r2SCAN+rVV10 run on Mo7Cr (R-3m), Cu substituting for Cr, 1 in 4 finished: DOS within ~0.4 eV of EF = 0.630 states/eV per atom
PBEsol run on TiAgCuAl9 (P4mm), Sn substituting for Al (next to 8 Al, 2 Cu and 2 Ti), substitution level 1/36 finished: DOS within ~0.4 eV of EF = 0.379 states/eV per atom
HSE06 run on A15 Mo3Ge (Pm-3n), Ni substituting for Ge, 25% Ni finished: DOS within ~0.4 eV of EF = 0.426 states/eV per atom
BLYP run on Rh3NiB2 (C2/m) finished: DOS within ~0.4 eV of EF = 0.612 states/eV per atom
r2SCAN+rVV10 run on Zr6VSb2 (P31m), Si substituting for Sb, substitution level 1/6 finished: DOS within ~0.4 eV of EF = 0.807 states/eV per atom
LDA run on Ca4ZnAl (P4/mmm), neutral Zn vacancy, 24-atom cell finished: DOS within ~0.4 eV of EF = 0.851 states/eV per atom
SOGGA run on Ba2AgIn7 (P-4m2), neutral In vacancy (site 4 of 5), supercell size: 30 atoms (remark: doubtful: a label or description may not fit the structure that was computed) finished: DOS within ~0.4 eV of EF = 0.445 states/eV per atom
PBEsol run on Co3CuAl4 (P4/mmm), neutral Al vacancy (13-fold site), supercell size: 32 atoms finished: DOS within ~0.4 eV of EF = 0.442 states/eV per atom
HSE12 run on WMnPd14 (P4/mmm) finished: DOS within ~0.4 eV of EF = 0.518 states/eV per atom, spin polarization near EF = -13.15 %, largest local magnetic moment (spin contribution) = 4.514 μ_B
HSE06+D3(BJ) run on ZrTa2Pt2Se10 (P-3m1) finished: DOS within ~0.4 eV of EF = 0.231 states/eV per atom
HSE06 run on Nb2Ru (I4/mmm), neutral Ru vacancy, supercell size: 27 atoms finished: DOS within ~0.4 eV of EF = 0.607 states/eV per atom
r2SCAN+SOC run on La4AsTe3 (R-3m), neutral La vacancy (next to 3 As and 3 Te), supercell size: 32 atoms finished: DOS within ~0.4 eV of EF = 0.510 states/eV per atom